Calculated properties

Compound	Symmetry	Case	Theory	Result
cesium platinum germanide CsPt2Ge2	Imma	face: (0 0 1)	DFT-r2SCAN	γ_(001) for the most stable termination 0.20 J/m²
RaRhAl4 intermetallic	Pmma	face: (0 0 1)	DFT-r2SCAN	γ_(001) for the most stable termination 0.24 J/m²; work function Φ of the (001) surface (lowest-energy termination) 2.27 eV